DFT results

CaZnSn, (001)-cut slab, roughly 8 angstroms thick, using the ordered phase's crystallographic axes; WC; calculated band gap 0.00 eV
HfTi2Te6 (space group P-31m, no. 162); HSEsol; calculated band gap 0.00 eV